Computed values

We ran r2SCAN+D3(BJ) on a two-dimensional crystal of WSeTe (C2/m) (1-layer slab) and found that its ΔH_f is -0.3 eV atom⁻¹.
When a neutral Co vacancy in Y2RhCoC (P4/mmm) (30-atom cell, from the pure elements) is calculated with MS1 (remark: doubtful: it includes the strain energy of another functional's geometry), the E_form is 2.8 eV.
We ran mBEEF on IrCoCu2Al6 (P3m1) and found that its ΔH_f is -0.6 eV atom⁻¹.
When CdAt2 (C2/m) is calculated with rVV10, the bulk elastic modulus is 20 GPa.
We ran HSEsol on a substitutional silicon impurity at the oxygen site (Si_O) in magnetite (Fe3O4) (Fd-3m) (6.25% Si substitution) and found that its mean density of states in a window of roughly ±0.4 eV centred on E_F is 0.037 states/eV per atom, its DOS spin polarization near E_F is -98.95 %, its total spin magnetic moment of the cell is 46 μ_B and its largest on-site spin moment is 4.091 μ_B.
We ran PBEsol on 3C-AlN and found that its lattice parameter along the a axis is 4.378 angstrom. When it is measured, a = 4.373 Å (zincblende).
When Gd2OS2 (P2_1/c) is calculated with HSE06, the calculated E_g is 3.2 eV.
When SrCa2Pd2 (P4/mbm) is calculated with WC (remark: doubtful), the mean density of states in a window of roughly ±0.2 eV centred on E_F is 0.317 states/eV per atom.